[SevenNet-l3i5 (machine-learned potential)] cubic RhBiSe [P2_13], +3% biaxial strain in the (111) plane: strain energy = 14.76 meV atom⁻¹, average in-plane stress (tensile positive) = 3.516 GPa